DFT results

At the r2SCAN meta-GGA level, ZrMo2Fe9 [R-3m] shows a per-atom electron population of the occupied Zr(4d) states of 3.1, an occupied Zr 4d band centre relative to E_F of -2.50 eV, a per-atom electron population of the occupied Mo(4d) states of 5.4, an occupied Mo 4d band centre relative to E_F of -2.33 eV, a per-atom electron population of the occupied Fe(3d) states of 6.7 and an occupied Fe 3d band centre relative to E_F of -2.62 eV.

At the r2SCAN meta-GGA level, BaMgZnV2O8 [Iba2] shows a per-atom electron population of the occupied Ba(5p) states of 5.9, a barycentre of the filled part of the Ba 5p band referenced to the valence band edge E_v of -10.17 eV, a per-atom electron population of the occupied Zn(3d) states of 9.9, a barycentre of the filled part of the Zn 3d band referenced to the valence band edge E_v of -4.09 eV, a per-atom electron population of the occupied V(3d) states of 3.0 and a barycentre of the filled part of the V 3d band referenced to the valence band edge E_v of -3.04 eV.

At the r²SCAN+rVV10 level, KInH [R-3m] shows a per-atom electron population of the occupied K(3p) states of 6.0, an occupied K 3p band centre relative to E_F of -15.67 eV, a per-atom electron population of the occupied In(5s) states of 1.2, an occupied In 5s band centre relative to E_F of -5.89 eV, a per-atom electron population of the occupied In(5p) states of 2.3 and an occupied In 5p band centre relative to E_F of -2.64 eV.

At the r²SCAN+rVV10 level, C7H6K3N3O4PbS3 [P21/m] shows a per-atom electron population of the occupied H(1s) states of 0.6, a barycentre of the filled part of the H 1s band referenced to the valence band edge E_v of -4.84 eV, a per-atom electron population of the occupied S(3p) states of 4.3 and a barycentre of the filled part of the S 3p band referenced to the valence band edge E_v of -1.77 eV.

According to r²SCAN+rVV10, BC9N2Br2Cl5F2 [P-1] has a per-atom electron population of the occupied Br(4p) states of 4.9, a barycentre of the filled part of the Br 4p band referenced to the valence band edge E_v of -2.84 eV, a per-atom electron population of the occupied Cl(3p) states of 5.0, a barycentre of the filled part of the Cl 3p band referenced to the valence band edge E_v of -3.84 eV, a per-atom electron population of the occupied F(2p) states of 5.5 and a barycentre of the filled part of the F 2p band referenced to the valence band edge E_v of -4.76 eV.

At the r2SCAN meta-GGA level, Ni7Pd [P-6m2] shows a per-atom electron population of the occupied Ni(3d) states of 8.8, an occupied Ni 3d band centre relative to E_F of -2.22 eV, a per-atom electron population of the occupied Pd(4d) states of 9.3 and an occupied Pd 4d band centre relative to E_F of -3.93 eV.

According to r²SCAN+rVV10, Rb2Y2Se3S [P3m1] has a per-atom electron population of the occupied Rb(4p) states of 6.0, a barycentre of the filled part of the Rb 4p band referenced to the valence band edge E_v of -10.54 eV, a per-atom electron population of the occupied Y(4d) states of 1.7, a per-atom electron population of the occupied Se(4p) states of 4.9, a barycentre of the filled part of the Se 4p band referenced to the valence band edge E_v of -1.49 eV and a per-atom electron population of the occupied S(3p) states of 5.0.

According to r²SCAN+rVV10, CaAs2S4 [P1] has a per-atom electron population of the occupied As(4s) states of 1.8, a barycentre of the filled part of the As 4s band referenced to the valence band edge E_v of -10.34 eV, a per-atom electron population of the occupied As(4p) states of 2.8, a per-atom electron population of the occupied S(3p) states of 4.7 and a barycentre of the filled part of the S 3p band referenced to the valence band edge E_v of -2.50 eV.

At the r2SCAN meta-GGA level, CaV2TeO8 [C2/m] shows a per-atom electron population of the occupied V(3d) states of 3.0, a barycentre of the filled part of the V 3d band referenced to the valence band edge E_v of -4.16 eV, a per-atom electron population of the occupied Te(5s) states of 1.6, a barycentre of the filled part of the Te 5s band referenced to the valence band edge E_v of -8.41 eV, a per-atom electron population of the occupied Te(5p) states of 1.5 and a barycentre of the filled part of the Te 5p band referenced to the valence band edge E_v of -6.18 eV.

At the r²SCAN+rVV10 level, LuGaSe2 [R-3m] shows a per-atom electron population of the occupied Lu(5d) states of 1.9, a per-atom electron population of the occupied Lu(4f) states of 14, a barycentre of the filled part of the Lu 4f band referenced to the valence band edge E_v of -5.88 eV, a per-atom electron population of the occupied Ga(4s) states of 1.9, a barycentre of the filled part of the Ga 4s band referenced to the valence band edge E_v of -4.64 eV and a per-atom electron population of the occupied Ga(4p) states of 1.0.

According to r²SCAN+rVV10, Tl2Ca2US6 [C2/m] has a per-atom electron population of the occupied S(3p) states of 4.7 and a barycentre of the filled part of the S 3p band referenced to the valence band edge E_v of -1.58 eV.

At the r²SCAN+rVV10 level, RbPdAsS4 [I4/mcm] shows a per-atom electron population of the occupied Rb(4p) states of 6.0, a barycentre of the filled part of the Rb 4p band referenced to the valence band edge E_v of -10.04 eV, a per-atom electron population of the occupied Pd(4d) states of 8.9, a barycentre of the filled part of the Pd 4d band referenced to the valence band edge E_v of -2.03 eV, a per-atom electron population of the occupied As(4s) states of 1.4 and a barycentre of the filled part of the As 4s band referenced to the valence band edge E_v of -12.88 eV.

According to r2SCAN meta-GGA, Pb2As2S5 [P21] has a per-atom electron population of the occupied Pb(6s) states of 1.9, a barycentre of the filled part of the Pb 6s band referenced to the valence band edge E_v of -6.85 eV, a per-atom electron population of the occupied Pb(6p) states of 1.5, a per-atom electron population of the occupied As(4s) states of 1.8, a barycentre of the filled part of the As 4s band referenced to the valence band edge E_v of -10.25 eV and a per-atom electron population of the occupied As(4p) states of 2.7.

According to r2SCAN meta-GGA, La2MnAl3 [P63/mmc] has a per-atom electron population of the occupied La(5d) states of 2.4, an occupied La 5d band centre relative to E_F of -2.05 eV, a per-atom electron population of the occupied La(4f) states of 0.2, an occupied La 4f band centre relative to E_F of -1.40 eV, a per-atom electron population of the occupied Mn(3d) states of 5.4 and an occupied Mn 3d band centre relative to E_F of -3.31 eV.

According to r2SCAN meta-GGA, Pd3Tl2S2 [R-3m] has a per-atom electron population of the occupied Pd(4d) states of 9.1, an occupied Pd 4d band centre relative to E_F of -3.09 eV, a per-atom electron population of the occupied Tl(6s) states of 1.6, an occupied Tl 6s band centre relative to E_F of -6.00 eV, a per-atom electron population of the occupied Tl(6p) states of 1.5 and an occupied Tl 6p band centre relative to E_F of -3.38 eV.

At the r2SCAN meta-GGA level, Ti3Fe4As4 [Pm] shows a per-atom electron population of the occupied As(4p) states of 3.9 and an occupied As 4p band centre relative to E_F of -4.40 eV.